According to DD-PBE0, a single H trapped at an O vacancy in amorphous In–Ga–O with an In:Ga cation ratio of 1:5 (remark: a learned potential made the glass; not checked against measurements) has a standard deviation over sites of the lowest single-hop barrier (charge +1, H moves among the metals) of 0.58 eV and a standard deviation over sites of the lowest single-hop barrier (charge +1, from H on metal to a hydroxyl) of 0.27 eV.
According to HISS, oxygen vacancy in 2:3:1 amorphous In-Ga-Zn oxide (In:Ga:Zn cation ratio) (remark: a learned potential made the glass; not checked against measurements) has a standard deviation over sites of the lowest single-hop barrier (charge +2, the vacancy moves) of 0.52 eV.
According to HSE06, an O vacancy that has trapped two H in amorphous In–Ga oxide of composition In:Ga = 3:1 (remark: a learned potential made the glass; not checked against measurements; only 4 of 8 sites gave a value; a larger cell would probably lower r2SCAN's barrier at most sites) has a standard deviation over sites of the lowest single-hop barrier (charge 0, from two H on metals to H2) of 0.11 eV.
At the HSE06 level, an O vacancy binding two H atoms in a-Ga₂O₃ (remark: a learned potential made the glass; not checked against measurements) shows a standard deviation over sites of the lowest single-hop barrier (charge 0, from two H on metals to H2) of 0.22 eV, a standard deviation over sites of the lowest single-hop barrier (charge 0, H moves among the metals) of 0.37 eV and a standard deviation over sites of the lowest single-hop barrier (charge 0, from two H on metals to one H on metal and a hydroxyl) of 0.35 eV.
At the HISS level, oxygen vacancy in 1:4:1 amorphous In-Ga-Zn oxide (In:Ga:Zn cation ratio) (remark: a learned potential made the glass; not checked against measurements; in r2SCAN it would probably ionise first at most sites; a larger cell would probably lower r2SCAN's barrier at most sites) shows a standard deviation over sites of the lowest single-hop barrier (charge 0, the vacancy moves) of 0.76 eV.
According to HSE06 (relaxed in HSE06), two H sitting in one O vacancy of amorphous In-Ga-Zn oxide having In:Ga:Zn = 5:1:3 (remark: a learned potential made the glass; not checked against measurements) has a standard deviation over sites of the lowest single-hop barrier (charge 0, H moves among the metals) of 0.61 eV.
At the HSE06 (relaxed in HSE06) level, an O vacancy holding two H in amorphous In-Ga-Zn oxide (In:Ga:Zn = 4:1:1) (remark: a learned potential made the glass; not checked against measurements; in r2SCAN it would probably ionise first at some sites; a larger cell would probably lower r2SCAN's barrier at most sites) shows a standard deviation over sites of the lowest single-hop barrier (charge 0, from two H on metals to H2) of 0.53 eV.
At the HISS level, interstitial H in amorphous In-Zn oxide (In:Zn = 2:1) (remark: a learned potential made the glass; not checked against measurements; only 9 of 32 sites gave a value; in r2SCAN it would probably ionise first at most sites; a larger cell would probably lower r2SCAN's barrier at most sites) shows a standard deviation over sites of the lowest single-hop barrier (charge -1, from H on metal to a hydroxyl) of 0.39 eV.
According to DD-PBE0, an O vacancy holding two H in amorphous In-Ga-Zn oxide (In:Ga:Zn = 3:2:1) (remark: a learned potential made the glass; not checked against measurements; in r2SCAN it would probably ionise first at some sites) has a standard deviation over sites of the lowest single-hop barrier (charge 0, H moves among the metals) of 0.33 eV and a standard deviation over sites of the lowest single-hop barrier (charge 0, from two H on metals to one H on metal and a hydroxyl) of 0.50 eV.
At the r2SCAN level, H interstitial in 1:2:1 (In:Ga:Zn) amorphous In-Ga-Zn oxide (remark: a learned potential made the glass; not checked against measurements) shows a standard deviation over sites of the lowest single-hop barrier (charge +1, the proton moves to another O) of 0.29 eV.
According to r2SCAN, one H atom captured by and sitting in an O vacancy of amorphous In₂O₃ (remark: a learned potential made the glass; not checked against measurements; in r2SCAN it would probably ionise first at most sites) has a standard deviation over sites of the lowest single-hop barrier (charge +1, H moves among the metals) of 0.64 eV.
At the HSE06 (relaxed in HSE06) level, interstitial H in amorphous Ga-Zn oxide (Ga:Zn = 2:1) (remark: a learned potential made the glass; not checked against measurements) shows a standard deviation over sites of the lowest single-hop barrier (charge +1, the proton moves to another O) of 0.36 eV and a standard deviation over sites of the lowest single-hop barrier (charge -1, from H on metal to a hydroxyl) of 0.45 eV.
At the HSE06 level, H_i defect in amorphous Ga-Zn oxide, cation ratio Ga:Zn = 1:2 (remark: a learned potential made the glass; not checked against measurements; in r2SCAN it would probably ionise first at some sites; a larger cell would probably lower r2SCAN's barrier at some sites) shows a standard deviation over sites of the lowest single-hop barrier (charge -1, from H on metal to a hydroxyl) of 0.37 eV.
At the HSE06 (relaxed in HSE06) level, interstitial H in a-InGaZnO₄ cooled at a rate of 270 K ps⁻¹ (remark: a learned potential made the glass; not checked against measurements; only 14 of 32 sites gave a value; in r2SCAN it would probably ionise first at some sites; a larger cell would probably lower r2SCAN's barrier at some sites) shows a standard deviation over sites of the lowest single-hop barrier (charge -1, from H on metal to a hydroxyl) of 0.45 eV.
At the DD-PBE0 level, oxygen vacancy in 3:1:2 amorphous In-Ga-Zn oxide (In:Ga:Zn cation ratio) (remark: a learned potential made the glass; not checked against measurements; only 13 of 28 sites gave a value; in r2SCAN it would probably ionise first at most sites; a larger cell would probably lower r2SCAN's barrier at most sites) shows a standard deviation over sites of the lowest single-hop barrier (charge 0, the vacancy moves) of 0.41 eV.
At the HSE06 (relaxed in HSE06) level, interstitial H in amorphous In-Ga-Zn oxide (In:Ga:Zn = 2:2:1) (remark: a learned potential made the glass; not checked against measurements; in r2SCAN it would probably ionise first at some sites) shows a standard deviation over sites of the lowest single-hop barrier (charge -1, H moves among the metals) of 0.29 eV.